DFT results

NaNb₅Se₈ [C2/m, #12] by r2SCAN => spin polarisation of the current, negative for the minority spin 0.00 %, lowest plasma frequency of any direction 0.66 eV, highest plasma frequency of any direction 2.56 eV, resistivity times mean free path 51.5 10⁻¹⁶ Ω m², resistivity times mean free path, along the best axis 24.4 10⁻¹⁶ Ω m², resistivity times mean free path, along the worst axis 257.5 10⁻¹⁶ Ω m²
Li₆Au₃In [P2₁/m, #11] by r2SCAN => spin polarisation of the current, negative for the minority spin 0.00 %, lowest plasma frequency of any direction 2.83 eV, highest plasma frequency of any direction 4.27 eV, resistivity times mean free path 22.6 10⁻¹⁶ Ω m², resistivity times mean free path, along the best axis 16.3 10⁻¹⁶ Ω m², resistivity times mean free path, along the worst axis 32.8 10⁻¹⁶ Ω m²
ZnHf₄N₃ [P6₃/mmc, #194] by r2SCAN => spin polarisation of the current, negative for the minority spin 0.00 %, lowest plasma frequency of any direction 3.09 eV, highest plasma frequency of any direction 3.39 eV, resistivity times mean free path 19.1 10⁻¹⁶ Ω m², resistivity times mean free path, along the best axis 17.9 10⁻¹⁶ Ω m², resistivity times mean free path, along the worst axis 22.1 10⁻¹⁶ Ω m²
L12 Pd₃Sn by r2SCAN => spin polarisation of the current, negative for the minority spin 0.00 %, lowest plasma frequency of any direction 2.21 eV, highest plasma frequency of any direction 2.21 eV, resistivity times mean free path 45.9 10⁻¹⁶ Ω m², resistivity times mean free path, along the best axis 45.9 10⁻¹⁶ Ω m², resistivity times mean free path, along the worst axis 45.9 10⁻¹⁶ Ω m²
TiTa₅C₃ [C2/m, #12] by r2SCAN => spin polarisation of the current, negative for the minority spin 0.00 %, lowest plasma frequency of any direction 3.39 eV, highest plasma frequency of any direction 5.01 eV, resistivity times mean free path 14.3 10⁻¹⁶ Ω m², resistivity times mean free path, along the best axis 9.9 10⁻¹⁶ Ω m², resistivity times mean free path, along the worst axis 20.2 10⁻¹⁶ Ω m²
Zr₄CN₃ [R3̄m, #166] by r2SCAN => spin polarisation of the current, negative for the minority spin 0.00 %, lowest plasma frequency of any direction 5.97 eV, highest plasma frequency of any direction 7.17 eV, resistivity times mean free path 9.8 10⁻¹⁶ Ω m², resistivity times mean free path, along the best axis 8.9 10⁻¹⁶ Ω m², resistivity times mean free path, along the worst axis 12.1 10⁻¹⁶ Ω m²
Sc₂BiSe [R3̄m, #166] by r2SCAN => spin polarisation of the current, negative for the minority spin 0.00 %, lowest plasma frequency of any direction 2.89 eV, highest plasma frequency of any direction 3.97 eV, resistivity times mean free path 18.3 10⁻¹⁶ Ω m², resistivity times mean free path, along the best axis 15.6 10⁻¹⁶ Ω m², resistivity times mean free path, along the worst axis 28.3 10⁻¹⁶ Ω m²
MoGe₂ [Pnma, #62] by r²SCAN+rVV10 => spin polarisation of the current, negative for the minority spin 0.00 %, root-mean-square Fermi velocity 3.23 10⁵ m/s, lowest plasma frequency of any direction 1.28 eV, resistivity times mean free path 98.4 10⁻¹⁶ Ω m², resistivity times mean free path, along the best axis 88.3 10⁻¹⁶ Ω m², resistivity times mean free path, along the worst axis 106.4 10⁻¹⁶ Ω m²
Zr₅Ge₄ [P4₁2₁2, #92] by r2SCAN => spin polarisation of the current, negative for the minority spin 0.00 %, lowest plasma frequency of any direction 1.51 eV, highest plasma frequency of any direction 2.21 eV, resistivity times mean free path 30.1 10⁻¹⁶ Ω m², resistivity times mean free path, along the best axis 25.5 10⁻¹⁶ Ω m², resistivity times mean free path, along the worst axis 47.1 10⁻¹⁶ Ω m²
ScZrSn [P6₃/mmc, #194] by r2SCAN => spin polarisation of the current, negative for the minority spin -8 %, lowest plasma frequency of any direction 2.56 eV, highest plasma frequency of any direction 4.65 eV, resistivity times mean free path 14.2 10⁻¹⁶ Ω m², resistivity times mean free path, along the best axis 8.2 10⁻¹⁶ Ω m², resistivity times mean free path, along the worst axis 22.2 10⁻¹⁶ Ω m²
Zr₂InC MAX phase by r2SCAN => spin polarisation of the current, negative for the minority spin 0.00 %, lowest plasma frequency of any direction 1.81 eV, highest plasma frequency of any direction 4.51 eV, resistivity times mean free path 21.7 10⁻¹⁶ Ω m², resistivity times mean free path, along the best axis 16.0 10⁻¹⁶ Ω m², resistivity times mean free path, along the worst axis 76.1 10⁻¹⁶ Ω m²
1T-SiTe₂ [P3̄m1, #164] by r²SCAN+D4 => spin polarisation of the current, negative for the minority spin 0.00 %, root-mean-square Fermi velocity 4.79 10⁵ m/s, plasma frequency along a 3.98 eV, plasma frequency along b 3.98 eV, plasma frequency along c 1.55 eV, lowest plasma frequency of any direction 1.55 eV
D022 TiAl3 [I4/mmm] by r2SCAN => spin polarisation of the current, negative for the minority spin 0.00 %, lowest plasma frequency of any direction 4.14 eV, highest plasma frequency of any direction 4.54 eV, resistivity times mean free path 14.4 10⁻¹⁶ Ω m², resistivity times mean free path, along the best axis 14.1 10⁻¹⁶ Ω m², resistivity times mean free path, along the worst axis 14.9 10⁻¹⁶ Ω m²
MgIr₂ [Cmcm, #63] by r²SCAN+rVV10 => spin polarisation of the current, negative for the minority spin 0.00 %, root-mean-square Fermi velocity 2.82 10⁵ m/s, lowest plasma frequency of any direction 2.80 eV, resistivity times mean free path 11.3 10⁻¹⁶ Ω m², resistivity times mean free path, along the best axis 9.2 10⁻¹⁶ Ω m², resistivity times mean free path, along the worst axis 18.8 10⁻¹⁶ Ω m²
Zr₃W₃N [Fd3̄m, #227] by r2SCAN => spin polarisation of the current, negative for the minority spin 0.00 %, lowest plasma frequency of any direction 2.32 eV, highest plasma frequency of any direction 2.32 eV, resistivity times mean free path 23.7 10⁻¹⁶ Ω m², resistivity times mean free path, along the best axis 23.7 10⁻¹⁶ Ω m², resistivity times mean free path, along the worst axis 23.7 10⁻¹⁶ Ω m²
ZrTe₅ [Cmcm, #63] by r2SCAN => spin polarisation of the current, negative for the minority spin 0.00 %, lowest plasma frequency of any direction 0.15 eV, highest plasma frequency of any direction 0.91 eV, resistivity times mean free path 510.6 10⁻¹⁶ Ω m², resistivity times mean free path, along the best axis 335.2 10⁻¹⁶ Ω m², root-mean-square Fermi velocity 4.35 10⁵ m/s